Ga5As3Te3 [Cm, #8], carriers: holes by DFT-HSE06 -> smallest principal hole effective mass (HSE06) 0.13 m_e, HSE06 hole effective mass along the heaviest direction 0.88 m_e, assured DOS mass md* for holes from HSE06 0.35 m_e, HSE06 hole complexity factor 1.4, assured HSE06 complexity factor for holes 1.4, min[E_VB1(k) − E_VB2(k)] for the top two valence bands near the VBM (HSE06) 0.17 eV